ωB97M-V/SMD//B3LYP-D4 gives the intermediate in the aqueous cleavage of the Si-O bond of Si(CH3)3-OSi(OH)3 (a cluster model of a silylated oxide or low-k film) by F⁻ with NH4⁺ (3 further explicit waters, etchant at 1 mol/L, its parts already together, associative path; at this point: adduct) a Wiberg bond order between the central Si and the leaving O of 0.45, an IAO-derived charge of the silicon center of 1.54 e, an IAO charge on the leaving O of -1.02 e and a Si-F Wiberg bond order (new bond) of 0.32.